DFT results

Task: estimate the r2SCAN+rVV10 result for orthorhombic Mg$_6$SbAsN$_2$ (space group Pmma, #51).
Answer: shear modulus 75 GPa and Young's modulus 176 GPa

Task: estimate the DFT (r2SCAN) result for monoclinic Sc$_2$CoRhGe$_2$ (space group P2$_1$/m, #11).
Answer: shear modulus 69 GPa and Young's modulus 177 GPa

Q: What does DFT (r2SCAN) give for Ba3PtTe2 (space group Fddd)?
A: The shear modulus is 18 GPa and the Young's modulus is 46 GPa.

Task: estimate the DFT (r2SCAN) result for rhombohedral Tb$_2$ScNi$_2$ (space group R$\bar{3}$, #148).
Answer: shear modulus 10 GPa and Young's modulus 28 GPa

Task: estimate the r2SCAN+D4 result for monoclinic AlRhTe$_4$ (space group P2/m, #10).
Answer: shear modulus 25 GPa and Young's modulus 66 GPa

Task: estimate the DFT (r2SCAN) result for hexagonal ZnSn$_3$O$_7$ (space group P6$_3$, #173).
Answer: shear modulus 79 GPa and Young's modulus 206 GPa

Task: estimate the DFT (r2SCAN) result for cubic Ti$_4$C$_3$ (space group Pm$\bar{3}$m, #221).
Answer: shear modulus 153 GPa and Young's modulus 377 GPa

Q: What does DFT (r2SCAN) give for rhombohedral YSc(BO$_3$)$_2$ (space group R$\bar{3}$, #148)?
A: The shear modulus is 70 GPa and the Young's modulus is 184 GPa.

Task: estimate the r2SCAN+rVV10 result for triclinic EuIn$_{15}$Te$_7$Se$_{16}$I (space group P1, #1).
Answer: shear modulus 10 GPa and Young's modulus 25 GPa

Task: estimate the DFT (r2SCAN) result for orthorhombic SrNb$_2$O$_4$ (space group Pmmn, #59).
Answer: shear modulus 80 GPa and Young's modulus 206 GPa

Q: What does DFT (r2SCAN) give for orthorhombic BaHfN$_2$ (space group Pna2$_1$, #33)?
A: The shear modulus is 31 GPa and the Young's modulus is 84 GPa.

Q: What does DFT (r2SCAN) give for LiCuO2 (space group Pnma)?
A: The shear modulus is 44 GPa and the Young's modulus is 111 GPa.